Calculated properties

Calculations on Sb on C's site in 4H-SiC (space group P63mc) (4H polytype, hexagonal (h) C site, charge +1, no free-carrier scattering, 1e20 defects/cm³, averaged over directions) with PBEsol (partly with r2SCAN force constants) + T-matrix and Boltzmann transport (remark: the same calculation in r2SCAN missed its lab check on dopants that give free carriers; the defect's scattering is probably a little low; from a small supercell, whose images affect the defect strongly) yield a κ_lat at 300 K with boundary scattering (L = 20 nm) of 23.5 W/m-K, a κ_lat at 300 K with boundary scattering (L = 100 nm) of 47.8 W/m-K and a κ_lat at 300 K with boundary scattering (L = 1000 nm) of 75.3 W/m-K.